DFT results

gas-phase dissociative ionization e⁻ + SiF2(OiPr) → SiF2⁺ + OiPr + 2 e⁻ | ωB97M-V//ωB97X-D3(BJ) (remark: not checked against measurements) | thermochemical reaction threshold ΔE(0 K): 13.50 eV
a-HfO2 on a-SiO2 (model 2), mean line of the regular O atoms inside the amorphous HfO2 in a stack | PBEsol ΔSCF on HSE06 geometries (remark: one small model of the interface) | E_CL(O 1s) − E_VBM(a-HfO2) on a binding-energy scale calibrated to one measured line: 528.66 eV
single Mo adatom on 2 ML pseudomorphic W/Mo(110) | RPBE (remark: not checked against measurements; the added element's arrangement is assumed) | E_a for hopping along the fast-diffusion direction: 0.761 eV
Ge(100)-2×1 saturated with one OH and one H per dimer (OH groups aligned on one side of the row), band of the bend of OH bonded to Ge (3 modes per cell) at the reacting site before the step O-H* + Hf(NEtMe)4 → O-Hf(NEtMe)3* + HNEtMe, 1.3 nm² cell | DFT (PBEsol) (remark: not checked against measurements) | surface-normal component of the infrared intensity per cell: 100 km/mol
isolated neutral B–Na atom pair, lowest electronic state found, relative to the separate atoms | scalar-relativistic Hartree-Fock (remark: not checked against measurements) | interaction energy at a separation of 1.2 Å: 9.678 eV | interaction energy at a separation of 1.3 Å: 7.228 eV | interaction energy at a separation of 1.4 Å: 5.339 eV | interaction energy at a separation of 1.5 Å: 3.867 eV | interaction energy at a separation of 1.6 Å: 2.733 eV | interaction energy at a separation of 1.8 Å: 1.258 eV
LiPd2Sn (space group Fm-3m) | r2SCAN meta-GGA (remark: not checked against measurements; the lattice has imaginary phonons at 295 K in one or more functionals) | S_F, summed over both spins: 36.9 Å⁻² | Fermi velocity averaged over the Fermi surface: 9.82 ×10⁵ m/s | electronic density of states at the Fermi energy, N(E_F): 0.371 states/(eV atom)
CO adlayer on Si-terminated Mo5Si3(110), 1.01 nm² cell | RPBE//rev-vdW-DF2 (remark: not checked against measurements) | mean energy of adsorption per adsorbed species at 1.0 nm⁻² (more negative = stronger binding, zero = unbound): -1.22 eV | mean energy of adsorption per adsorbed species at 4.0 nm⁻² (more negative = stronger binding, zero = unbound): -1.05 eV | mean energy of adsorption per adsorbed species at 5.0 nm⁻² (more negative = stronger binding, zero = unbound): -0.92 eV | mean energy of adsorption per adsorbed species at 6.0 nm⁻² (more negative = stronger binding, zero = unbound): -0.83 eV | mean energy of adsorption per adsorbed species at 8.0 nm⁻² (more negative = stronger binding, zero = unbound): -0.70 eV | mean energy of adsorption per adsorbed species at 9.9 nm⁻² (more negative = stronger binding, zero = unbound): -0.53 eV
gaseous Fe(PF3)2, name: bis(trifluorophosphine)iron | binary-encounter-Bethe (BEB) theory on Hartree-Fock orbitals with an ωB97M-V threshold (remark: not checked against measurements; Hartree-Fock's electronic state may differ from DFT's) | total electron impact ionisation cross-section at 8 eV: 0.0730 Å² | total electron impact ionisation cross-section at 10 eV: 0.471 Å² | total electron impact ionisation cross-section at 12 eV: 0.853 Å² | total electron impact ionisation cross-section at 15 eV: 1.46 Å² | total electron impact ionisation cross-section at 20 eV: 2.71 Å² | total electron impact ionisation cross-section at 30 eV: 6.51 Å²